Simulation summary

HfSi3O8 (Immm) was studied in GGA-PBE, where its formation energy equals -2.69 eV per atom.